Calculated properties

reaction Ir(hfac)(CO)2* + O* → Ir(CF3C(O)CC(CF3)O)(CO)2* + OH* on Ir(211), hfac: hexafluoroacetylacetonate | harmonic transition-state theory on optB88-vdW//rev-vdW-DF2 (remark: the same calculation in rev-vdW-DF2 missed its lab check on barriers) | log10 of the forward rate coefficient in s⁻¹ per surface site at 200 °C, for unit coverages of the reactants: -9.6 | log10 of the forward rate coefficient in s⁻¹ per surface site at 300 °C, for unit coverages of the reactants: -5.6 | log10 of the forward rate coefficient in s⁻¹ per surface site at 400 °C, for unit coverages of the reactants: -2.8 | log10 of the reverse rate coefficient in s⁻¹ per surface site at 300 °C, for unit coverages of the reacting species: -3.6
CF2 adsorbed on Si0.5Ge0.5(100)-(2×1), with one Cl on each dimer atom, coverage 0.82 per nm², reacted: its C on 1 Ge and 1 Si, inserted into a surface bond, and in the surface 1 Ge-Si bond opened | RPBE-D3//r²SCAN+rVV10 (remark: not checked against measurements; one random arrangement of the alloy; other products may be lower) | reactive adsorption energy relative to the gas-phase molecule (negative = exothermic): -1.57 eV